Task: estimate the PBEsol on rescaled r²SCAN geometries result for a freestanding 0.85-nm-diameter nanowire oriented along the [100] direction of TiAl (titanium aluminide) [P4/mmm] (indices of the four-atom cell, 14 atoms per repeat, as Al7Ti7, 300 K, current along the wire) (remark: not checked against measurements; very sensitive to the Fermi level).
Answer: ballistic Landauer conductance at μ − EF = -0.2 eV 3.33 G₀, ballistic Landauer conductance at μ − EF = -0.1 eV 1.93 G₀, ballistic Landauer conductance at μ − EF = +0.1 eV 2.73 G₀ and ballistic Landauer conductance at μ − EF = +0.2 eV 2.96 G₀

Task: estimate the PBE0-D3(BJ)//ωB97X-D3(BJ) result for the gas-phase reaction MoCl5 + Si(NH2)(OSiH3)3 → Mo(NH2)Cl4 + SiCl(OSiH3)3 (second reactant: a molecular model of an amino group on oxide; surface modeled: silicon oxynitride) (remark: not checked against measurements).
Answer: heat of reaction ΔH at 298 K -52.3 kJ mol⁻¹

Q: What does HSE06-D3(BJ)//r²SCAN+rVV10 give for (dimethylamino)trimethylsilane adsorbed on hydroxylated rutile SnO2(110), with 4.7 terminal OH and 4.7 bridging OH per nm² (A = 1.29 nm² per cell) (remark: not checked against measurements; a lower, reacted state exists; sensitive to the slab's thickness)?
A: The molecular adsorption energy (negative if bound) is -0.82 eV.

Q: What does transition-state theory on r²SCAN+rVV10 (no better than guessing on published processes) give for the initial uptake of bis(cyclopentadienyl)ruthenium after the inhibitor 3-hexyne (100 Pa; a layer with a one-molecule gap in each cell wherever it stays) on bare Cu(111) versus methylated amorphous SiO₂ (a model of SiOCH), with 2.8 Si-CH₃ and 1.4 OH per nm² (p_precursor = 10 Pa) (remark: this method missed its lab check on sticking probabilities; first steps on ideal surfaces, not a film's selectivity; one patch of a glass that a learned potential made; the slab may have a lower form; this approach missed its lab check on selectivity; uptake on Cu(111) is rough; uptake on SiOCH may be too low)?
A: The log10 uptake rate on Cu(111) minus log10 uptake rate on SiOCH at 250 °C is 11.9 and the log10 uptake rate on Cu(111) minus log10 uptake rate on SiOCH at 350 °C is 9.4.

Task: estimate the transition-state theory with Eckart tunneling on r²SCAN-D4//ωB97X-D3(BJ) result for the gas-phase reaction SiCl3(CH2CH2CH3) + Si(OH)2(OSiH3)2 → Si(OH)(OSiH3)2(OSiCl2(CH2CH2CH3)) + HCl (second reactant: a molecular model of a geminal silanol; surface modeled: silica) (remark: not checked against measurements; part of the path wasn't followed, so the barrier may be higher).
Answer: log10 rate constant (cm3 molecule-1 s-1, 100 °C, high-P limit) -25.1, log10 rate constant (cm3 molecule-1 s-1, 200 °C, high-P limit) -23.5, log10 rate constant (cm3 molecule-1 s-1, 300 °C, high-P limit) -22.5 and log10 rate constant (cm3 molecule-1 s-1, 400 °C, high-P limit) -21.7

Task: estimate the PBE0-D3(BJ)/SMD//B3LYP-D4 result for the aqueous cleavage of the Si-N bond of Si(NHSiH3)3-NH2 (a cluster model of silicon nitride) by water (helped by F⁻) (3 further explicit waters, etchant at 1 mol/L, associative path) (remark: this method missed its lab check).
Answer: G_rel of the reactant complex (RC) at 25 °C, with the infinitely separated reactants set to zero 18.6 kJ mol⁻¹, free energy of the Si–O bond-forming transition state TS1 relative to the isolated reactants at 25 °C 99.6 kJ mol⁻¹, free energy ΔG of the reaction intermediate referenced to infinitely separated reactants (adduct, 25 °C) 13.1 kJ mol⁻¹ and G_rel of the product complex (25 °C, reference: infinitely separated reactants) -29.7 kJ mol⁻¹

Task: estimate the r2SCAN meta-GGA result for Si₃N₄ (silicon nitride) [P6₃/m] (β-Si₃N₄ prototype, compression ∥ [21̄1̄0], all other σij = 0) (remark: the structure may change to another form before the highest stress; past the peak, where the crystal may have given way).
Answer: energy increase ΔE over the unstrained state at 26% compressive strain 559.9 meV/atom

Q: What does RPBE//rev-vdW-DF2 give for the reaction CH3CH* → CH3C* + H* on Al-terminated Al3Ti(110)?
A: The forward barrier Ea,fwd, referenced to the adsorbed reactant is 0.61 eV.

Task: estimate the r2SCAN meta-GGA result for S on O's site in monoclinic HfO2 [P21/c] (on the O site with 3 Hf neighbours at a mean 2.08 Å, net spin 1 μB at charge +5 and 0 μB at charge +4) (remark: it has rearranged away from the named sites; one charge is never the lowest (negative U); the same atoms are lower as another defect; an unsure charge correction; one charge would lose its carrier to a band; the host also self-traps holes; such energies were too low in their lab check).
Answer: E_opt (vertical), hole photoionization to the valence band from charge +5 0.88 eV

Q: What does PBE0-D3(BJ)//ωB97X-D3(BJ) give for gaseous TiCl4(CO) (name: carbonyltetrachlorotitanium) (remark: not checked against measurements)?
A: The vertical ionization energy is 11.11 eV, the IP_ad is 10.26 eV, the vertical electron affinity (VEA) is 2.37 eV, the adiabatic electron affinity is 2.98 eV and the vertical detachment energy (VDE) of the anion is 3.37 eV.

Q: What does B3LYP-D4/C-PCM give for the aqueous-phase oxidation of SiH₂(SiH₃)-SiH₃ (a model cluster for silicon) by HO₂⁻ at the Si-Si bond (explicit solvation by 3 extra waters, 1 molar etchant, oxidation in more than one elementary step) (remark: this method missed its lab check)?
A: The increase in Gibbs energy at 25 °C across the pair of points setting the barrier in ωB97M-V is 59.0 kJ mol⁻¹.

Q: What does r2SCAN meta-GGA give for 4H-SiC (P63mc) with B on 0.781% of the Si sites (3.8×10²⁰ cm⁻³) (periodic array of neutral dopants, site beside 4 C (hexagonal), at the undoped r2SCAN lattice, site symmetry 3m, no spin-orbit coupling) (remark: the same calculation in HSE06 missed its lab check; another form is close in energy, and other methods may prefer it)?
A: The optical effective mass of holes m*_opt is 1.16 mₑ and the bare plasma frequency ωp is 0.669 eV.